{"formula": "self-diffusion along a symmetrical (11-24)[1-100] tilt grain boundary in hexagonal close-packed ruthenium", "xc": "DFT-PBEsol", "remark": "the same calculation in r2SCAN missed its lab check", "Ru vacancy migration energy along [1-100] [eV]": 1.75, "Ru vacancy migration energy along [22-4-3] [eV]": 1.43, "migration energy of the Ru self-interstitial atom (SIA) in the [1-100] direction [eV]": 2.07, "migration energy of the Ru self-interstitial atom (SIA) in the [22-4-3] direction [eV]": 1.43}
{"formula": "silyl-transfer reaction Ta(CH3)3Cl2 + SiH4 → Ta(SiH3)(CH3)2Cl2 + CH4 in the gas phase", "xc": "PBE0-D3(BJ)//ωB97X-D3(BJ)", "remark": "not checked against measurements", "enthalpy of reaction at 298 K [kJ mol⁻¹]": -14.7}
{"formula": "otherwise H-passivated (110) surface of Si", "case": "band of the antisymmetric Ge-H stretch of GeH3 bonded to Si (one mode per cell) at the reacting site after the step GeH4(g) → GeH3* + H* (at two bonded surface atoms (bare Si and bare Si)), 1.3 nm² per periodic cell", "xc": "r²SCAN+rVV10", "remark": "the product may have lower forms", "ω_harm [cm^-1]": 2128, "Morse-corrected vibrational frequency [cm^-1]": 2050, "harmonic frequency of the deuterated isotopologue (D replacing H) [cm^-1]": 1517}
{"formula": "C", "sg": "Fd-3m", "case": "tensile axis ∥ [211], all other σ_ij = 0", "xc": "DFT (r2SCAN)", "volume change at 1% tensile strain [%]": 0.9, "volume change at 2.5% tensile strain [%]": 2.2, "volume change at 5% tensile strain [%]": 4.5, "volume change at 7.5% tensile strain [%]": 6.8, "volume change at 10% tensile strain [%]": 9.1, "volume change at 12.5% tensile strain [%]": 11.4}
{"formula": "InGaZnO4 quenched into the amorphous state at 3 K ps⁻¹", "case": "In atom (bonded to 4 O and 1 H; to 5 O without the defect; 2.06 Å from the defect) at an O vacancy holding one H (charge +1; as H on metal; the missing O was bonded to 1 In, 1 Ga and 2 Zn; nearest metals Zn at 1.8 Å, In at 2.2 Å, Zn at 2.3 Å, Zn at 3.0 Å and Ga at 3.1 Å)", "xc": "HSE06 on r²SCAN geometries", "remark": "such values missed their lab check, which had only other elements; a learned potential made the glass", "¹¹⁵In nuclear quadrupole coupling constant (C_Q) [MHz]": -215}
{"formula": "step with initial state cyclo[C(CH3)(O)CHCHCHCH]* and final state CH3C(O)CHCHCHCH* on Ir (111)", "xc": "optB88-vdW//rev-vdW-DF2", "remark": "the same calculation in rev-vdW-DF2 missed its lab check", "activation energy from the adsorbed reactant [eV]": 0.75}
{"formula": "wurtzite AlN alloyed with Sr and Ti at 25% and 25% of the cation sites, respectively", "case": "cell and ions relaxed to zero stress, one Al24Sr12Ti12N48 SQS cell, single ferroelectric domain", "xc": "DFT-PBEsol", "remark": "not checked against measurements", "e33 [C/m2]": 1.70, "e31 [C/m2]": -0.31, "e15 [C/m2]": -0.30, "piezoelectric modulus e31,f of a laterally clamped film [C/m2]": -1.22}
{"formula": "AlHMe2 adsorbed on bare Ge(100), with buckled dimers (p(2×2))", "case": "coverage 0.78 per nm², intact", "xc": "ωB97M-V//r²SCAN+rVV10", "remark": "the same calculation in r2SCAN+rVV10 missed its lab check; counts from the monomer, though the vapour can be largely dimers; at best metastable, as a reacted form is lower in r2SCAN+rVV10", "E_slab+ads − E_slab − E_ads,free [eV]": -1.10}
{"formula": "(0001) surface of β-Si3N4 bearing 6.0 NH2 and 6.0 NH per square nanometer", "case": "band of the N-H stretch of hydrogen-bonded NH bonded to two Si (mixed with the antisymmetric C-H stretch of CH2 bonded to C and Si; the lower in wavenumber of 2 such; 2 modes per cell) at the reacting site after the step N-H* + Si(nPr)Cl3 → N-Si(nPr)Cl2* + HCl, 1.5 nm² per periodic cell", "xc": "rev-vdW-DF2", "remark": "not checked against measurements; the product may have lower forms", "IR intensity per cell with the field normal to the surface [km/mol]": 120}
{"formula": "wurtzite GaN with Sc on 50% of the cation sites", "case": "(0001) film at -1% biaxial strain, one quasi-random Ga24Sc24N48 cell, lowest unconstrained path found for polarization reversal in 48 formula units", "xc": "r²SCAN+rVV10", "remark": "not checked against measurements", "ferroelectric switching barrier [meV per formula unit]": 74.1}
{"formula": "N on O's site in amorphous In-Ga-Zn oxide (In:Ga:Zn = 1:1:2)", "case": "at an O site originally bonded to Zn at 1.98 Å, In at 2.11 Å, Zn at 2.13 Å, In at 2.21 Å", "xc": "hybrid DFT (HSE06)", "remark": "a learned potential made the glass; not checked against measurements, and a related check on crystals missed; one site in one model", "reaction energy for filling the oxygen vacancy with ½N2 (charge state 0 → -1, Fermi level at the CBM, negative if favorable) [eV]": 0.19, "reaction energy for filling the oxygen vacancy with ½N2 (charge state +2 → -1, Fermi level at the CBM, negative if favorable) [eV]": -0.57}
{"formula": "the aqueous cleavage of the Si-Si bond of Si(OH)-Si at a corner of a ten-atom cage cut from silicon and capped with H, as on a (111) face (a cluster model of silicon) by water", "case": "3 further explicit waters, in pure water, an alternative to the lowest path found, direct path with no adduct", "xc": "PBE0-D3(BJ)/SMD//B3LYP-D4", "remark": "this method missed its lab check", "ΔG‡ at 25 °C (maximum rise in G from the reactants or any prior minimum) [kJ mol⁻¹]": 101.2}
{"formula": "non-crystalline In-Ga oxide of metal composition In:Ga = 1:1", "case": "O atom (bonded to 1 In and 2 Ga; 3.89 Å from the defect) at interstitial H (charge -1; as a hydroxyl; nearest metals In at 2.6 Å, In at 2.7 Å, Ga at 2.8 Å, In at 2.8 Å and In at 3.0 Å)", "xc": "LAK on r²SCAN geometries", "remark": "such values missed their lab check; a learned potential made the glass; the structure isn't a minimum in HSE06; metals trap two of the electrons, and in HSE06 such forms are almost never as stable as charge +1; includes a lasting rearrangement of the glass", "¹⁷O quadrupole coupling C_Q (eQV_zz/h) [MHz]": 4.59}
{"formula": "gas-phase ion-pair formation e⁻ + MoCp2Cl → MoCpCl⁺ + Cp⁻ + e⁻", "xc": "PBE0-D3(BJ)//ωB97X-D3(BJ)", "remark": "not checked against measurements", "thermochemical threshold at 0 K [eV]": 8.26}
{"formula": "non-crystalline Ga-Zn oxide of metal composition Ga:Zn = 1:1", "case": "O atom (bonded to 4 Zn at 1.94 to 2.11 Å), melt-quench model no. 2, without defects", "xc": "r²SCAN with semicore states", "remark": "such values missed their lab check; a learned potential made the glass", "¹⁷O quadrupole coupling C_Q (eQV_zz/h) [MHz]": -2.79}
{"formula": "amorphous In-Ga oxide (In:Ga = 3:1)", "case": "O atom (neighbours Ga at 1.88 Å (which has 4 O), Ga at 1.91 Å (4 O), In at 2.19 Å (5 O), In at 2.55 Å (6 O); 2.25 Å from the defect) at an O vacancy (charge +2; the missing O was bonded to 4 In and 1 Ga; nearest metals Ga at 2.2 Å, In at 2.2 Å, In at 2.4 Å, In at 2.5 Å and In at 2.6 Å), 1 eV broadening, energy scale calibrated to ZnO's measured peak", "xc": "LAK with a full core hole on r²SCAN geometries", "remark": "not checked against measurements; a learned potential made the glass; includes a lasting rearrangement of the glass", "X-ray absorption cross-section σ at O K-edge peak 1 of 3 [Mb]": 1.12, "O K-edge XAS peak cross-section (peak 2 of 3) [Mb]": 0.65, "peak absorption cross section σ_peak at the oxygen K edge (3rd peak out of 3) [Mb]": 0.63}